Computed values

## ordered ZrTa1.5Nb0.5N (P4mm), +1.6% biaxial strain parallel to (001)
PET-OMat-S (machine-learned potential) results
V/N: 15.8 Å³/atom

## TiNb2Si2 (P4/mbm)
r²SCAN results
V/N: 15.5 Å³/atom